Calculated properties

When Y4Ru2Pd (R-3m) is calculated with DFT-r2SCAN, the Re εr at 633 nm wavelength is -6.1 and the ε2 at 633 nm is 19.
When LaPtCuAl5 (Imm2) is calculated with DFT-r2SCAN, the Re εr at 633 nm wavelength is 3.3 and the ε2 at 633 nm is 29.
We ran DFT-r2SCAN on L12 Mn3Ge (Pm-3m) and found that its Re εr at 633 nm wavelength is 4.1 and its ε2 at 633 nm is 22.
When WMo4 (C2/m) is calculated with DFT-r2SCAN, the Re εr at 633 nm wavelength is 4.3 and the ε2 at 633 nm is 31.
We ran DFT-r2SCAN on V3Mo (Fm-3m) and found that its Re εr at 633 nm wavelength is 1.8 and its ε2 at 633 nm is 27.
When Y2MgIn (Fm-3m) is calculated with DFT-r2SCAN, the Re εr at 633 nm wavelength is 1.2 and the ε2 at 633 nm is 25.
When SrGa3Ge (I4mm) is calculated with DFT-r2SCAN, the Re εr at 633 nm wavelength is 3.6 and the ε2 at 633 nm is 23.
We ran DFT-r2SCAN on LiZr3In4 (P4/mmm) and found that its Re εr at 633 nm wavelength is 3.5 and its ε2 at 633 nm is 20.
When Ta3FeRu2 (Cmmm) is calculated with DFT-r2SCAN, the Re εr at 633 nm wavelength is 6.0 and the ε2 at 633 nm is 22.
We ran DFT-r2SCAN on ZrRh4Zn2Ge (P4/mmm) and found that its Re εr at 633 nm wavelength is 14 and its ε2 at 633 nm is 21.
We ran DFT-r2SCAN on Y2Ni4ZnGe3 (P-4m2) and found that its Re εr at 633 nm wavelength is -3.3 and its ε2 at 633 nm is 15.
We ran DFT-r2SCAN on Sc2Mg3Ag4 (P-3m1) and found that its Re εr at 633 nm wavelength is -7.1 and its ε2 at 633 nm is 9.7.
We ran DFT-r2SCAN on SrCu4Ag (F-43m) and found that its Re εr at 633 nm wavelength is -6.0 and its ε2 at 633 nm is 11.
When ZrZnSb2 (P4/mmm) is calculated with DFT-r2SCAN, the Re εr at 633 nm wavelength is -4.7 and the ε2 at 633 nm is 29.
When Sc6Ge2AsTe3 (C2/m) is calculated with DFT-r2SCAN, the Re εr at 633 nm wavelength is 5.4 and the ε2 at 633 nm is 14.
When GdFeSi (P4/nmm) is calculated with DFT-r2SCAN, the Re εr at 633 nm wavelength is 2.6 and the ε2 at 633 nm is 15.